At the DFT-PBEsol level, a N-on-C substitution in potassium platinum carbide (K₂PtC₂) in #164 (substitution level 1/12) shows an energy of substitution of -1.00 eV. According to DFT-PBEsol, P substituting for N in δ′-Ti2N in I41/amd (1 in 10) has an energy of substitution of 3.79 eV. According to WC, a Ge-on-Si substitution in gamma-Ni₂SiO₄ (substitution level 1/4) (remark: doubtful: it includes the strain energy of another functional's geometry) has an energy of substitution of 3.23 eV. At the DFT-PBE level, a Fe-on-W substitution in tungsten tantalum telluride (WTaTe₄) in #187 (substitution level 1/4) (remark: doubtful: it includes the strain energy of another functional's geometry) shows an energy of substitution of 0.81 eV. According to DFT-r2SCAN, a Sn-on-Zr substitution in HfZrCN in #160 (substitution level 1/7) has an energy of substitution of 6.12 eV. According to optB88-vdW, an O-on-S substitution (site 2 of 2) in 4H-SnS₂ in #186 (substitution level 1/16) (remark: doubtful: it includes the strain energy of another functional's geometry) has an energy of substitution of -1.02 eV. At the SevenNet-l3i5 (machine-learned potential) level, an Ag-on-Cu substitution in intermetallic MgCu₂ in #227 (substitution level 1/16) shows an energy of substitution of 0.18 eV. At the r2SCAN+SOC level, a Ge-on-P substitution (4-fold site) in orthorhombic WP₂ (substitution level 1/24) (remark: doubtful: it includes the strain energy of another functional's geometry) shows an energy of substitution of 1.05 eV. At the MACE-MPA-0 (machine-learned potential) level, Cd substituting for In (site 3 of 6) in In3As2Sb in Pm (1 in 12) shows an energy of substitution of 0.04 eV. According to LAK, a S-on-Se substitution in HfTeSe in #156 (substitution level 1/9) (remark: doubtful: it includes the strain energy of another functional's geometry) has an energy of substitution of -0.55 eV. At the DFT-r2SCAN level, an Al-on-Hg substitution in mercury telluride (HgTe) in #216 (substitution level 1/16) (remark: doubtful) shows an energy of substitution of -0.43 eV. According to DFT-PBEsol, a Sn-on-Al substitution (site 1 of 2) in ordered Ga₀.₆Al₀.₄N in #8 (substitution level 1/6) has an energy of substitution of 4.81 eV. At the DFT (LDA) level, a Br-on-Te substitution in ordered MgTe₀.₅Se₀.₅ in #115 (substitution level 1/8) (remark: doubtful: it includes the strain energy of another functional's geometry) shows an energy of substitution of 0.07 eV. According to SevenNet-l3i5 (machine-learned potential), a Cl-on-O substitution (site 2 of 2) in strontium titanium oxide (SrTiO₃) in #127 (substitution level 1/18) has an energy of substitution of 3.31 eV. At the DFT-PBE level, a Zn-on-Pd substitution in L12 PdCu₃ in #221 (substitution level 1/8) shows an energy of substitution of -0.02 eV. At the DFT-r2SCAN level, a Sn-on-Pb substitution in α-PbO in #129 (substitution level 1/16) (remark: doubtful: it includes the strain energy of another functional's geometry) shows an energy of substitution of -0.30 eV.